MACE-MPA-0 (machine-learned potential) run on Ag1 La2 Si3 (P6̄m2, hexagonal) finished: c44 = 44.17 GPa, Poisson's ratio (Voigt–Reuss–Hill average) = 0.270, polycrystalline longitudinal elastic wave velocity vl = 4.749 km/s, transverse wave speed cT in a polycrystalline solid = 2.664 km/s, ΘD (elastic) = 311.3 K
DFT-LDA run on MnTe₂ (manganese ditelluride) (P3̄m1, trigonal) (remark: doubtful) finished: c44 = 22.52 GPa, magnetocrystalline anisotropy per atom (positive favours an easy axis over an easy plane) = 0.221 meV per atom, uniaxial magnetocrystalline anisotropy constant Ku (positive for easy axis) = 1.558 MJ/m³, orbital magnetic moment of the most magnetic element = 0.073 Bohr magnetons, Poisson's ratio (Voigt–Reuss–Hill average) = 0.260
MACE-MPA-0 (machine-learned potential) run on Fe2 Pt1 Ta1 (I4̄m2, tetragonal) finished: c44 = 106.0 GPa, Poisson's ratio (Voigt–Reuss–Hill average) = 0.341
PET-OMat-S (machine-learned potential) run on Ca1 Ge2 Mn1 Ru1 (I4̄m2, tetragonal) finished: c44 = 50.49 GPa, Poisson's ratio (Voigt–Reuss–Hill average) = 0.281, polycrystalline longitudinal elastic wave velocity vl = 4.880 km/s, transverse wave speed cT in a polycrystalline solid = 2.693 km/s, ΘD (elastic) = 340.5 K